Simulation summary

compound & space group & method & Y 4d contribution to N(E_F) in states per eV per Y atom & Rh 4d contribution to N(E_F) in states per eV per Rh atom & P 3p contribution to N(E_F) in states per eV per P atom \\
\hline
Y4Rh7P6 & Im-3m & r2SCAN & 0.26 & 0.54 & 0.25 \\